DFT results

trigonal LiMnTe₂ (#156) | r2SCAN (remark: the magnetic order is undecided) | net magnetization: 1.03 μB/atom